Simulation summary

amorphous In-Ga-Zn oxide (In:Ga:Zn = 1:3:6), Zn atom (bonded to 5 O; 3.78 Å from the defect) at an O vacancy holding two H (charge +2; as one H on metal and a hydroxyl; the missing O was bonded to 1 In, 1 Ga and 2 Zn; nearest metals Ga at 1.9 Å, Zn at 2.0 Å, Zn at 2.2 Å, In at 3.1 Å and Ga at 3.5 Å) by r2SCAN meta-GGA (remark: such values missed their lab check; a learned potential made the glass) → ⁶⁷Zn quadrupole coupling constant (C_Q) 9.1 MHz, asymmetry η_Q of the quadrupole coupling tensor 0.76
amorphous InGaZnO4, Zn atom (bonded to 4 O at 1.85 to 2.40 Å), defect-free, quenched sample 2 by HSE06 on r2SCAN geometries (remark: such values missed their lab check; a learned potential made the glass) → ⁶⁷Zn quadrupole coupling constant (C_Q) 44.1 MHz